orthorhombic NbY3O7 in Cmcm, #63, +1.6% biaxial strain in the (001) plane
functional: HSE06
calculated band gap: 4.46 eV

cubic Au7Ir in Fm-3m, #225
functional: PBEsol
density: 19.38 g/cm³
mean distance to the nearest neighbour: 2.876 Å
lattice constant a: 8.136 Å
mean distance from the Au site to its 12 nearest neighbours: 2.876 Å